[r²SCAN] Na₂PtGe (Cmcm): atomic volume = 21.8 Å³ per atom